First-principles data

Crystal & Space group & System & Method & Remark & Result & measured \\
\hline
triclinic Al$_2$InGa$_3$As$_2$N$_4$ & P1 & - & DFT (PBE) & doubtful: it includes the strain energy of another functional's geometry & mixing enthalpy with respect to P31m Al$_2$InGa$_3$As$_6$ and P31m Al$_2$InGa$_3$N$_6$ 162.2 meV atom⁻¹ & - \\
t-ZrO$_2$ & - & - & vdW-DF2 & - & calculated widest DOS gap near the Fermi level E$_F$ 4.031 eV; calculated electronic gap between occupied and empty levels 4.031 eV & band gap = 5.8 eV (tetragonal) \\
orthorhombic WMoS$_4$ & Pmma & two-dimensional crystal, 2 layers & PBE+D3(BJ) & - & CBM depth below vacuum 4.14 eV & - \\
GaAlAsBi & R3m & - & DFT-LDA & - & lattice constant a 4.206 Å; c-axis lattice parameter 20.71 Å & - \\
rhombohedral In$_2$SeS & R3m & - & HSE06@PBE & - & calculated bandgap energy 1.11 eV & - \\
hexagonal PdAg$_3$ & P$\bar{6}$m2 & (11$\bar{2}$0)-oriented surface, 5.6 Å film & EAM (force field) & - & surface energy σ 1.20 J m-2 & - \\
orthorhombic PtNiGeSi & Pmn2$_1$ & (100)-oriented surface, 5.2 Å film & DFT (PBE) & - & work function φ 4.63 eV & - \\
orthorhombic SnSiO$_4$ & Cmmm & (010)-oriented surface, 9.8 Å film & DFT (PBEsol) & - & calculated smallest direct gap 1.243 eV & - \\
C40 VSi$_2$ & - & - & r2SCAN meta-GGA & - & density of states N(E) averaged over approximately E$_F$ ± 0.2 eV 0.556 states/eV per atom & - \\
Ge5Si & Imm2 & (010) surface, 12.1 Å film, hydrogen-capped & optB88-vdW & - & ionization potential (IP) 4.56 eV & - \\
hexagonal Al$_2$CO & P$\bar{6}$m2 & - & MACE-MPA-0+D3(BJ) (machine-learned potential) & - & E$_f$ -1.33 eV per atom & - \\
tetragonal HfO$_2$ & - & - & DFT (PBE) & - & lattice constant a 3.604 Å; c-axis lattice parameter 5.264 Å; calculated density 10.22 g/cm³; nearest-neighbor distance averaged over all atoms 2.069 Å; minimum interatomic distance 2.069 Å & HfO2 (phase not stated): density = 10.2 g/cm³ \\
monoclinic TaMoSe$_4$ & C2/m & two-dimensional crystal, 2 layers & PBE+D3(BJ) & - & nearest-neighbor distance averaged over all atoms 2.553 Å; geometric thickness (center to center of the outermost atoms) 9.674 Å; mean layer spacing 6.299 Å & - \\
monoclinic Mg$_5$CdO$_6$ & C2/m & neutral magnesium vacancy (site 2 of 3), 24-atom cell, from the pure elements & RPBE & doubtful: it includes the strain energy of another functional's geometry & defect formation enthalpy ΔH$_f$ 7.07 eV & - \\
Si4Ge3C & P-43m & Al substituting for Si, 25% Al & r2SCAN meta-GGA & - & density of states N(E) averaged over approximately E$_F$ ± 0.4 eV 0.253 states/eV per atom & - \\
trigonal NiS & P$\bar{3}$m1 & neutral sulfur vacancy, 36-atom cell, Ni-rich & MACE-MPA-0 (machine-learned potential) & - & defect formation enthalpy ΔH$_f$ 0.02 eV & - \\